Calculated properties

crystal  space group  theory  result
FeVO3  #148  r²SCAN+U  overpotential of oxygen evolution 1.24 V; free energy of the step from OH to O 2.47 eV; free energy of adsorbed OH 0.13 eV; distance from 1.6 eV of the free energy of the step from OH to O 0.87 eV
TiTaVO6  #102  r²SCAN+U  overpotential of oxygen evolution 1.62 V; free energy of the step from OH to O 0.54 eV; free energy of adsorbed OH -0.59 eV; distance from 1.6 eV of the free energy of the step from OH to O 1.06 eV
MnFeTi2O6  P1  r²SCAN+U  overpotential of oxygen evolution 0.45 V; free energy of the step from OH to O 1.68 eV; free energy of adsorbed OH 1.53 eV; distance from 1.6 eV of the free energy of the step from OH to O 0.08 eV
CrTaMo2O10  P21/m  r²SCAN+U  overpotential of oxygen evolution 0.26 V; free energy of the step from OH to O 1.28 eV; free energy of adsorbed OH 1.49 eV